Task: estimate the optPBE-vdW result for KRb3Sr4Bi3As [I4mm].
Answer: alloy formation enthalpy from the I4mm parent compounds KRb3Sr4Bi4 and KRb3Sr4As4 8.400 meV per atom